{"compound": "3R-WS2", "space_group": "R3m", "system": "Cl substituting for S (site 1 of 2), 1 in 32", "method": "PET-OMat-S+D3(BJ) (machine-learned potential)", "energy of substitution [eV]": 0.71}
{"compound": "2H-MoSe2", "system": "substitutional Al on the Mo site, (0001)-oriented, in-plane biaxial strain of +3%, 1 of 8 sites doped", "method": "PBE+D3(BJ)", "energy of substitution [eV]": 2.55}